DFT results

Crystal	Symmetry	Functional	Remark	Energy of mixing from TiCu3 and TiCo3 in the Pm-3m structure [meV/atom]
Cu3Co3Ti2	Fmmm, #69	DFT (LDA)	doubtful: it includes the strain energy of another functional's geometry	-159.4